DFT results

neutral Ge–Si bond hydrolysis in Ge(SiH<sub>3</sub>)F<sub>2</sub>–SiH<sub>3</sub> (SiGe cluster model) in water, 3 additional explicit water molecules, pure water, direct pathway without an adduct / r2SCAN-D4/SMD//B3LYP-D4 (remark: this method missed its lab check; ωB97M-V's barriers for Ge and SiGe are far above those from measured etch rates) / Gibbs energy barrier at 25 °C (largest rise from the reactants or any minimum reached first): 149.7 kJ/mol / log10 of the Eyring rate per bond in s⁻¹ (25 °C, in pure water): -13.4